Simulation summary

Within HSE06-D3(BJ)//r2SCAN+rVV10 with a ωB97M-V cluster correction, the reaction N-H* + MoO2Cl2 → N-MoO2Cl* + HCl (first ligand exchange) on Si(100)-(2×1) with one NH2 and one H per dimer, all NH2 on the same side of the dimer row (1.18 nm² cell) (remark: r2SCAN+rVV10 missed its lab check on barriers) is found to have an activation barrier (from the adsorbed state) of 0.64 eV, a transition-state energy (relative to the separated reactants) of -0.71 eV, a reverse barrier (from an intermediate) of 0.49 eV and an overall barrier (largest rise from any state to a later one, desorption included) of 1.16 eV.
The etch step (*O)2SiF2 + NH3(g) → (*O)SiF2(NH2) + *OH (NH3 breaking the Si-O back bond; once the site has reacted with 1 HF) on hydroxylated α-cristobalite SiO2(101) (4.9 OH/nm², single silanols) (1.63 nm² cell) was studied in RPBE//r2SCAN+rVV10 (remark: r2SCAN+rVV10 missed its lab check on barriers), where its activation barrier (from the adsorbed state) equals 1.66 eV, its transition-state energy (relative to the separated reactants) equals 1.26 eV and its reverse barrier equals 0.49 eV.